Simulation summary

polar orthorhombic (Pca21) Hf0.75Zr0.25O2 with Ga on 6.25% of the cation sites and compensating vacancies on 1.56% of the O sites, no applied stress, one SQS realization with cell contents Hf23Zr7Ga2O63
functional: r2SCAN+rVV10
remark: not checked against measurements
K_VRH: 209 GPa
shear modulus (Voigt–Reuss–Hill average): 101 GPa

amorphous In-Ga-Zn oxide (In:Ga:Zn = 1:3:6), O atom (neighbours Zn at 1.93 Å (which has 4 O), Zn at 2.02 Å (5 O), Zn at 2.05 Å (4 O), In at 2.12 Å (5 O)), defect-free, quenched sample 3
functional: DFT (r2SCAN)
remark: not checked against measurements; a learned potential made the glass
initial-state O 1s core-level binding energy shift relative to the O average in the defect-free film: -0.68 eV